1. ordered Mg₀.₄Zn₀.₆S₀.₄Te₀.₆ (R3m): DFT (PBEsol) (remark: without LO-TO splitting) ω_max(Γ) 328 1/cm
2. Au₂Ag₂Sn intermetallic (C2/c): PET-OMat-S (machine-learned potential) (remark: without LO-TO splitting) ω_max(Γ) 140 1/cm
3. lanthanum manganese iron oxide (La₂MnFeO₆) (R3̄): SevenNet-l3i5 (machine-learned potential) (remark: without LO-TO splitting) ω_max(Γ) 572 1/cm
4. Ta₂W₂Cu intermetallic (I4/mmm): HSE06 hybrid DFT (remark: without LO-TO splitting) ω_max(Γ) 199 1/cm
5. sodium copper phosphide (Na₄CuP₂) (R3̄m): MACE-MPA-0 (machine-learned potential) (remark: without LO-TO splitting) ω_max(Γ) 381 1/cm
6. C8H8N2O2 (C2/c), at 3 GPa: r2SCAN+D3(BJ) (remark: without LO-TO splitting) ω_max(Γ) 3236 1/cm
7. Lu₆P₂SbAs₃ (Cm): PET-OMat-S (machine-learned potential) (remark: without LO-TO splitting) ω_max(Γ) 285 1/cm
8. PtAuSn6 (R-3): DFT (PBEsol) (remark: without LO-TO splitting) ω_max(Γ) 174 1/cm